Simulation summary

When the reaction Si-CH3 + H2O → Si-OH + CH4 of one molecule with one Si-CH3 bond in organosilicate glass (SiCOH) with CH3/Si = 2/3 (Si27C18O45H54 model) (at one 1.83 Å bond picked as typical, with the attacked Si bonded to 3 O and 1 C, and the leaving C to 3 H and 1 Si at angles of 108°, 111° and 113° to the bond) is calculated with r2SCAN on r2SCAN+rVV10 geometries (remark: not checked against measurements; the glass is a bond-switching model), the energy of the molecule beside the bond before it reacts (relative to the free gas and the empty glass) is -0.30 eV.

When the reaction Si-C + H2S → Si-SH + H-C of one molecule with one Si-C bond in amorphous hydrogenated silicon carbonitride (a-SiCN:H) containing 39 at.% hydrogen (Si36N22C28H54 model) (at one 1.92 Å bond picked for a low transition state, with the attacked Si bonded to 2 N and 2 C, and the leaving C to 1 H and 3 Si at angles of 93°, 102° and 146° to the bond) is calculated with r2SCAN+rVV10 (remark: not checked against measurements; the glass is a bond-switching model), the energy of the molecule beside the bond before it reacts (relative to the free gas and the empty glass) is -0.46 eV.